DFT results

Calculations on VRh3Ga2 (P4/mmm) with hybrid DFT (HSE06) yield a calculated VBM–CBM gap of 0.00 eV. With hybrid DFT (HSE06), we obtain for Sb incorporated on the Zn sublattice (SbZn) (site 2 of 2) in Zn3Ta2O8 (C2/c) (1 in 6) (remark: doubtful: two programs disagree under PBEsol) a substitutional energy of 3.85 eV. Calculations on ScCuAlSn (Pmmm) with hybrid DFT (HSE06) yield a density of states N(E) averaged over approximately EF ± 0.4 eV of 0.267 states/eV per atom. Calculations on the (010) surface plane of La2PdCu (Amm2) (5.9 Å film) with vdW-DF2 yield an E_vac − EF of 3.57 eV. Calculations on In incorporated on the Al sublattice (InAl) in Zr3CuAl3Si2 (P31m) (1 in 9) with optB88-vdW (remark: doubtful: it includes the strain energy of another functional's geometry) yield a substitutional energy of 1.19 eV. With M08-SO, we obtain for a neutral missing Cd atom (VCd) in MgCdZn2O4 (I-42m) (32-atom cell) a net spin magnetic moment per cell of 2 μB and a largest atomic spin magnetic moment of 0.437 μB. With DFT (r2SCAN), we obtain for Co incorporated on the Rh sublattice (CoRh) (site 2 of 2) in RhSi2 (C2/m) (1 in 12) a substitutional energy of 0.58 eV. With DFT (LDA), we obtain for Ga incorporated on the Cd sublattice (GaCd) in CdInSbSe (R3m) (1 in 7) a calculated E_gap (HOMO-LUMO) of 0.000 eV. With vdW-DF-cx, we obtain for a neutral Hf interstitial in Hf2Zr2SSe7 (P3m1) (48-atom cell, from the pure elements) (remark: doubtful: it includes the strain energy of another functional's geometry) a ΔEf of -1.13 eV. With OFR2, we obtain for a neutral Al-on-In antisite (AlIn) in Hf9In2Al (P4/mmm) (24-atom cell, from the pure elements) (remark: doubtful: it includes the strain energy of another functional's geometry) a ΔEf of -0.15 eV. With DFT (r2SCAN), we obtain for a thin (11-20)-oriented layer of LaYCu2Si2 (about 8 Å thick (on the ordered crystal's own axes), with Ni for the outermost Cu) an E_vac − EF of 3.50 eV. With DFT (PBEsol), we obtain for the (110) surface plane of MgZrN2 (I4_1/amd) (14.1 Å film) an ionization energy of 3.96 eV. With r2SCAN+D3(BJ), we obtain for BeHg3Te4 (Amm2) an atomic volume of 31.4 Å³/atom. With hybrid DFT (HSE06), we obtain for the (001) surface plane of Ag4ZnIn2 (C2/m) (14.6 Å film) a calculated VBM–CBM gap of 0.00 eV. With DFT (r2SCAN), we obtain for HgTl2SnI4 (C2/m) an a-axis lattice constant of 14.56 Å, a length of lattice vector b of 4.711 Å, a lattice constant c of 10.05 Å and a conventional unit cell angle β of 112.3 °. With WC, we obtain for the (101) surface plane of vanadium dioxide(R) (7.2 Å film) a net spin moment of 0.33 μ_B/atom. Calculations on Zr6PtPd (Pm-3) with HISS yield a density of states N(E) averaged over approximately EF ± 0.4 eV of 0.783 states/eV per atom. Calculations on the (001) surface plane of V4Rh4Co (I4/mmm) (7.3 Å film) with DFT (r2SCAN) yield a surface energy per unit area of 2.86 J/m^2. Calculations on neutral interstitial C (C_i) in Ir7Zn (Fm-3m) (32-atom cell) with DFT (r2SCAN) (remark: doubtful) yield a density of states N(E) averaged over approximately EF ± 0.4 eV of 0.706 states/eV per atom. With DFT (r2SCAN), we obtain for the (010) surface plane of CdSnAsSb (Cc) (9.0 Å film) an electron affinity χ of 4.31 eV. With DFT (r2SCAN), we obtain for the (11-20) surface plane of FeCoNi3 (R3m) (4.9 Å film) a density of states N(E) averaged over approximately EF ± 0.2 eV of 0.944 states/eV per atom, a spin polarisation near the Fermi level of -65.82 % and a largest atomic spin magnetic moment of 3.274 μB. Calculations on the (001) surface plane of BaPt4B4 (I4/m) (5.3 Å film) with r2SCAN+SOC yield a density of states N(E) averaged over approximately EF ± 0.2 eV of 0.454 states/eV per atom. Calculations on Au2Cu2SnBi (I4mm) with r2SCAN+rVV10 yield an atomic volume of 18.8 Å³/atom. With BLYP, we obtain for Y3AlSe2 (Immm) (remark: doubtful: it includes the strain energy of another functional's geometry) a formation enthalpy of -1.36 eV atom⁻¹.